DFT results

Compound; Case; Theory; Remark; Result
a-Al0.59Hf0.41O1.12N0.39; -; r²SCAN; a learned potential made the glass; static dielectric constant 14.848
amorphous In68Al20Si6Sn6 oxide; -; r²SCAN+rVV10; a learned potential made the glass; "average Born effective charge of Al 2.85 e; average Born effective charge of In 3.24 e; average Born effective charge of O -2.06 e; average Born effective charge of Si 3.28 e; average Born effective charge of Sn 3.96 e"
amorphous Hf2Si2O5N2; interstitial O; HSE; "this method missed its lab check in oxides; a learned potential made the glass"; "SD of vertical charge transition level from E_VBM across defect sites (q: +1 → 0) 0.63 eV; SD of vertical charge transition level from E_VBM across defect sites (q: -1 → -2) 0.29 eV"
a-SiO2–Al2O3 (71.8 mol% SiO2, 28.2 mol% Al2O3); -; r²SCAN+rVV10; "a learned potential made the glass; this method failed its lab check; its conductivities tend to be low"; "AF thermal conductivity at 100 K 0.456 W m⁻¹ K⁻¹; AF thermal conductivity at 150 K 0.657 W m⁻¹ K⁻¹; AF thermal conductivity at 200 K 0.801 W m⁻¹ K⁻¹; AF thermal conductivity at 250 K 0.906 W m⁻¹ K⁻¹; AF thermal conductivity at 400 K 1.09 W m⁻¹ K⁻¹; AF thermal conductivity at 500 K 1.16 W m⁻¹ K⁻¹"
amorphous As16Ge11Te73; -; r²SCAN+rVV10; "a learned potential made the glass; its conductivities tend to be high"; "k_min(300 K) in the Cahill-Pohl model 0.24 W m⁻¹ K⁻¹; κ_min (Cahill-Pohl, high-T limit) 0.24 W m⁻¹ K⁻¹; v_L 2.21 km/s; transverse acoustic velocity 1.19 km/s"
a-O60Zn20Sn20; Cu at an interstitial site (Cu(i)), mean over sites; HSE; "this method failed its lab check; a learned potential made the glass"; "charge-state transition level (3+/2+) referenced to the VBM 0.24 eV; charge-state transition level (3+/2+) under the CBM 2.27 eV; charge-state transition level (2+/+) referenced to the VBM 2.13 eV; charge-state transition level (2+/+) under the CBM 0.37 eV"
a-Si0.58Ca0.37Al0.05O0.74N0.58; -; r²SCAN+rVV10; "a learned potential made the glass; this method failed its lab check; its conductivities tend to be low"; AF thermal conductivity at 600 K 1.08 W m⁻¹ K⁻¹
amorphous Sn54Zn46 oxide; -; r²SCAN+rVV10; "a learned potential made the glass; this method failed its lab check; its conductivities tend to be low"; "AF thermal conductivity at 100 K 0.463 W m⁻¹ K⁻¹; AF thermal conductivity at 150 K 0.610 W m⁻¹ K⁻¹; AF thermal conductivity at 200 K 0.711 W m⁻¹ K⁻¹; AF thermal conductivity at 250 K 0.781 W m⁻¹ K⁻¹; AF thermal conductivity at 400 K 0.889 W m⁻¹ K⁻¹; AF thermal conductivity at 500 K 0.921 W m⁻¹ K⁻¹"